Calculated properties

fluorinated anatase TiO2(001), with 4.7 terminal F per nm², after adsorbing 0.8 HF per nm², 1.28 nm² cell by rev-vdW-DF2//r2SCAN+rVV10 (remark: a rebuilt layer, which a real surface needn't reach) => vacuum potential energy step change from the unmodified surface, relative to the deep-slab potential -0.17 eV
rearranged, initially bare monoclinic ZrO2(001) surface at an adsorbed HBr coverage of 2.8 nm⁻², 1.07 nm² surface cell by HSE06//r2SCAN+rVV10 (remark: a rebuilt layer, which a real surface needn't reach) => vacuum potential energy step change from the unmodified surface, relative to the deep-slab potential 0.10 eV